formula  space group  theory  remark  formation energy from the elements [eV/atom]
MgPtNiZn  #119  DFT (LDA)  doubtful: it includes the strain energy of another functional's geometry  -0.47
Ti₂Sn  #65  AM05  doubtful: it includes the strain energy of another functional's geometry  -0.37